First-principles data

When a defect pair of interstitial hydrogen and tantalum substituting for hafnium in monoclinic HfO2 (charge -1, spin 1/2, about C1 symmetry, nucleus: O with 3 Hf at 2.08 to 2.24 Å, 1 H at 2.16 Å and 1 Ta at 2.17 Å, 2.17 Å from the atom with the most spin) is calculated with DD-PBE0 on HSE06 geometries, the ¹⁷O isotropic hyperfine coupling constant is 3.00 MHz, the A_dip(¹⁷O) (A∥ = A_iso + 2A_dip) is -3.25 MHz, the nuclear quadrupole coupling constant of ¹⁷O is -1.49 MHz and the Voronoi atomic spin population ρ is 0.033 electrons.
We ran DD-PBE0 on HSE06 geometries on beryllium substituting for zirconium in monoclinic ZrO2 (charge -1, spin 1/2, about C1 symmetry, nucleus: O with 3 Zr at 2.06 to 2.12 Å, 2.86 Å from the atom with the most spin) (remark: this charge is never the stable one) and found that its ¹⁷O isotropic hyperfine coupling constant is -3.82 MHz, its A_dip(¹⁷O) (A∥ = A_iso + 2A_dip) is -2.37 MHz, its nuclear quadrupole coupling constant of ¹⁷O is -0.83 MHz and its Voronoi atomic spin population ρ is 0.011 electrons.
We ran r²SCAN on HSE06 geometries on beryllium substituting for aluminum in sapphire (Al2O3) (charge +2, spin 3/2, about C3 symmetry, nucleus: O with 1 Be at 1.58 Å and 3 Al at 1.88 to 2.05 Å, 2.76 Å from the atom with the most spin, mean of 3 alike) (remark: in a test radical the isotropic part was over 25% off the all-electron value) and found that its ¹⁷O isotropic hyperfine coupling constant is -1.99 MHz and its A_dip(¹⁷O) (A∥ = A_iso + 2A_dip) is -2.29 MHz.
We ran r²SCAN on HSE06 geometries on a defect pair of interstitial hydrogen and yttrium substituting for germanium in hexagonal GeO2 (charge +1, spin 1/2, about C1 symmetry, nucleus: O with 1 Ge at 1.70 Å and 1 Y at 2.06 Å, 3.0 Å from the atom with the most spin) (remark: a lower, rearranged state exists; in a test radical the isotropic part was over 25% off the all-electron value) and found that its ¹⁷O isotropic hyperfine coupling constant is -8.10 MHz and its A_dip(¹⁷O) (A∥ = A_iso + 2A_dip) is -6.25 MHz.
When a defect pair of interstitial hydrogen and calcium substituting for yttrium in cubic Y2O3 (Ia-3) (charge -1, spin 1/2, on the Y site with 6 O at a mean 2.28 Å, about C1 symmetry, nucleus: O with 4 Y at 2.26 to 2.31 Å and 1 H at 2.51 Å, 2.51 Å from the atom with the most spin) is calculated with HSE06 hybrid DFT (remark: this charge is never the stable one), the ¹⁷O isotropic hyperfine coupling constant is -15.0 MHz, the A_dip(¹⁷O) (A∥ = A_iso + 2A_dip) is -8.59 MHz, the nuclear quadrupole coupling constant of ¹⁷O is -0.85 MHz, the asymmetry parameter η is 0.67, the Voronoi atomic spin population ρ is 0.049 electrons and the s-orbital spin population in the atom's PAW sphere is 0.002 electrons.
We ran r²SCAN on HSE06 geometries on yttrium substituting for hafnium in HfSiO4 (I4_1/amd) (charge 0, spin 1/2, about C1 symmetry, nucleus: O with 1 Si at 1.64 Å and 2 Hf at 2.14 to 2.26 Å, 2.66 Å from the atom with the most spin) (remark: the defect's images may have set the spin's place; in a test radical the isotropic part was over 25% off the all-electron value) and found that its ¹⁷O isotropic hyperfine coupling constant is -5.63 MHz and its A_dip(¹⁷O) (A∥ = A_iso + 2A_dip) is -2.95 MHz.
We ran HSE06 hybrid DFT on Hf on Si's site next to Sn on Si's site in alpha-quartz SiO2 (P3221) (charge +1, spin 1/2, about C1 symmetry, nucleus: O with 1 Si at 1.62 Å and 1 Hf at 1.92 Å, 2.56 Å from the atom with the most spin) and found that its ¹⁷O isotropic hyperfine coupling constant is -14.9 MHz, its A_dip(¹⁷O) (A∥ = A_iso + 2A_dip) is -7.81 MHz, its nuclear quadrupole coupling constant of ¹⁷O is -2.80 MHz, its asymmetry parameter η is 0.15, its Voronoi atomic spin population ρ is 0.042 electrons and its s-orbital spin population in the atom's PAW sphere is 0.002 electrons.
We ran HSE06 hybrid DFT on a defect pair of zinc substituting for gallium and iron substituting for gallium in monoclinic Ga2O3 (charge +2, spin 3, on the Ga site with 4 O at a mean 1.84 Å and the Ga site with 6 O at a mean 2.00 Å, about C1 symmetry, nucleus: O with 3 Ga at 1.86 to 2.02 Å, 6.53 Å from the atom with the most spin) (remark: the ground state is unsure) and found that its ¹⁷O isotropic hyperfine coupling constant is -8.48 MHz, its A_dip(¹⁷O) (A∥ = A_iso + 2A_dip) is -6.30 MHz, its nuclear quadrupole coupling constant of ¹⁷O is 1.43 MHz, its asymmetry parameter η is 0.10, its Voronoi atomic spin population ρ is 0.222 electrons and its s-orbital spin population in the atom's PAW sphere is 0.008 electrons.